Computed values

Calculations on Tm6IO12 in R-3 with HSE06 (remark: 4f moments left out) yield a maximum magnitude of the atomic-sphere moment μ(O) of 0.13 μ_B and a maximum magnitude of the atomic-sphere moment μ(I) of 0.11 μ_B.
Calculations on KNpVO6 in C2 with HSE06 yield a maximum magnitude of the atomic-sphere moment μ(Np) of 0.81 μ_B.
With HSE06, we obtain for PbRh3O6 in Cmmm a maximum magnitude of the atomic-sphere moment μ(Rh) of 0.33 μ_B.
Calculations on FePaMoO6 in P-31c with HSE06 yield a maximum magnitude of the atomic-sphere moment μ(Fe) of 4.06 μ_B and a maximum magnitude of the atomic-sphere moment μ(Mo) of 0.95 μ_B.
With HSE06, we obtain for Cs2KRuF6 in Fm-3m a maximum magnitude of the atomic-sphere moment μ(Ru) of 0.66 μ_B.
Calculations on Fr3MnCl5 in I4/mcm with HSE06 yield a maximum magnitude of the atomic-sphere moment μ(Mn) of 4.32 μ_B.
With HSE06, we obtain for C10H16CoO10 in P-1 a maximum magnitude of the atomic-sphere moment μ(Co) of 2.64 μ_B.
With HSE06, we obtain for Bi2NiRhO6 in P21/c a maximum magnitude of the atomic-sphere moment μ(Ni) of 1.68 μ_B and a maximum magnitude of the atomic-sphere moment μ(Rh) of 0.41 μ_B.